DFT results

ordered chalcopyrite zinc tin phosphide by HSE06's gap, shifted by Allen-Heine-Cardona theory (r²SCAN) and a learned potential's expansion (of a structure that only it relaxed) → band gap at room temperature using r2SCAN phonons 1.58 eV
ordered Mg0.25Zn0.75Te (space group I-42m) by HSE06's gap, shifted by Allen-Heine-Cardona theory (r²SCAN) and a learned potential's expansion (of a structure that only it relaxed) → band gap at room temperature using r2SCAN phonons 2.21 eV